DFT results

wurtzite AlN, Sc–C complex (Sc_{Al}–C_{N}), charge 0, spin 1/2, about C3v symmetry, nucleus: Al with 4 N at 1.90 to 1.91 Å, 2.84 Å from the atom with the most spin | HSE (remark: the isotropic part lacks core polarization) | isotropic ²⁷Al hyperfine coupling a 1.00 MHz | axial ²⁷Al hyperfine coupling b (A∥ = a + 2b) 0.37 MHz
alpha-Al2O3 (R-3c), Hf on Al's site next to Zn on Al's site, charge -1, spin 1/2, about C1 symmetry, nucleus: Al with 6 O at 1.78 to 2.01 Å, 3.63 Å from the atom with the most spin | PBEsol on HSE06 geometries (remark: the isotropic part lacks core polarization) | isotropic ²⁷Al hyperfine coupling a 61.6 MHz | axial ²⁷Al hyperfine coupling b (A∥ = a + 2b) 1.28 MHz